First-principles data

PET-OMat-S (machine-learned potential) predicts that PbCuTiH6 in #216 (remark: without LO-TO splitting) has a highest optical phonon frequency at Γ of 1421 1/cm. DFT-PBEsol gives ordered LaTa0.5Nb0.5O4 in #5 (ε_biax = -1.5% in the (100) plane) a longest O–X distance (X = first-shell neighbor) of 1.939 Å and a lattice strain Δd/d_0 of the (100) planes of 1.302 %. DFT-PBEsol predicts that anticotunnite magnesium germanide (ε_biax = +1.6% in the (001) plane) has a DOS within ~0.4 eV of E_F of 0.217 states/eV per atom, a ΔE vs. the undeformed cell of 3.385 meV/atom and an average in-plane stress (tensile positive) of 1.684 GPa. DFT (r2SCAN) predicts that CaCdSn in #194 has a DOS within ~0.2 eV of E_F of 0.180 states/eV per atom. rMS-RPBEl predicts that CaInAlF6 in #149 has a calculated minimum direct energy gap of 4.926 eV. MGGAC gives ordered MgHf0.5Zr0.5N2 in #10 (ε_biax = +2% in the (001) plane) an orientationally averaged effective hole mass (harmonic average) of 0.503 m_0. DFT (r2SCAN) predicts that BaCaGeS4 in #11 (uniaxial [100] strain of -2%) has an orientationally averaged effective hole mass (harmonic average) of 0.794 m_0, a ΔE vs. the undeformed cell of 1.817 meV/atom and a uniaxial normal stress (compression negative) of -1.054 GPa. DFT-PBEsol predicts that In6Se5 in #12 (remark: without LO-TO splitting) has a highest optical phonon frequency at Γ of 148 1/cm. hybrid DFT (HSE06) gives ordered Hf0.5Ti0.5WSi2 in #47 a DOS within ~0.2 eV of E_F of 0.405 states/eV per atom. DFT-PBEsol predicts that AgNaVF6 in F-43m has a formation enthalpy of -2.4 eV per atom. DFT (r2SCAN) gives Zr3NbIn2C2 in #156 a density of 7.277 g/cc, an avg. NN distance r_NN of 2.480 Å, a lattice parameter along the a axis of 3.315 Å, a lattice parameter c of 14.87 Å and an average distance from the Nb site to its 3 nearest neighbors of 2.226 Å. DFT-PBEsol predicts that TiNb4C4 in #87 has a B_0 of 242 GPa. BLYP predicts that LaAu4Zn3 in #123 has a calculated band gap of 0.0 eV. SevenNet-l3i5 (machine-learned potential) gives CrSn12 in Im-3 a B_0 of 38 GPa. DFT-PBEsol predicts that Nb2MnSe4 in #12 (opposite spins on successive (010) layers) has a volume per atom of 19 Å³ per atom. HSE06+D3 gives C2H8MgN2O4S2 in #14 (at 8 GPa) a calculated minimum direct energy gap of 4.997 eV.